crystal & space group & system & functional & isomer shift against Ir metal (Ir) [mm/s] \\
\hline
Ni$_{4}$Rh$_{3}$Ir & C2/m, monoclinic & 193Ir Mössbauer spectroscopy & DFT-r2SCAN & 0.67 \\